At the DFT (PBEsol) level, tetragonal NbCrIr6 in P4/mmm shows a magnetic moment per atom of 0.16 Bohr magnetons per atom.

At the DFT (PBEsol) level, Bi2RuScO6 in P4/mmm shows a magnetic moment per atom of 0.11 Bohr magnetons per atom.

At the SCAN level, hexagonal Ti3Co3Ge2Si in P-62m (uniaxial strain ∥ [11-20]: -3%) shows a magnetic moment per atom of 0.12 Bohr magnetons per atom.

According to DFT (PBEsol), Rb3CrO4 in I-42m has a magnetic moment per atom of 0.12 Bohr magnetons per atom.

At the HSE06+D3(BJ) level, trigonal VPt3Se6Te2 in P3m1 shows a magnetic moment per atom of 0.13 Bohr magnetons per atom.

According to vdW-DF2, orthorhombic VBr2I in Ama2 (↑↓↑↓ spin order) has a magnetic moment per atom of 0.00 Bohr magnetons per atom.

At the HSE12s level, rhombohedral Sc2NiGaO6 in R3 (using the Sc2NiAlO6 cell parameters) shows a magnetic moment per atom of 0.10 Bohr magnetons per atom.

According to SCAN+rVV10, SrMnWO6 in P312 has a magnetic moment per atom of 0.33 Bohr magnetons per atom.

According to vdW-DF, monoclinic Na2CuF4 in P21/c ((010) biaxial strain, ε = -1.2%) has a magnetic moment per atom of 0.14 Bohr magnetons per atom.

According to r2SCAN+SOC, HfFe2 in Fd-3m (spins up-up-down-down) has a magnetic moment per atom of 0.00 Bohr magnetons per atom. Measurements on HfFe2 (MgCu2 type, Fd-3m) find a saturation moment per atom of 0.973 μB.

At the r2SCAN meta-GGA level, hexagonal TlCoCl3 in P63/mmc (parallel spins) shows a magnetic moment per atom of 0.60 Bohr magnetons per atom.

According to r2SCAN meta-GGA, Ni8Li in I4/mmm has a magnetic moment per atom of 0.60 Bohr magnetons per atom.